Calculated properties

| compound | space group | method | remark | density of electronic states g(E) within roughly 0.4 eV on either side of the Fermi level [states/eV per atom] | spin polarisation of the electronic states near the Fermi level [%] | largest atomic spin magnetic moment [Bohr magnetons] | E_mix (ref. FePt₂Ni and FePt₂Mn, both P4/mmm) [meV atom⁻¹] |
|---|---|---|---|---|---|---|---|
| Ni₂MnPt₆Fe₃ | C2/m, #12 | HSE12s | not the ground state | 0.227 | -18.65 | 4.469 | 9.676 |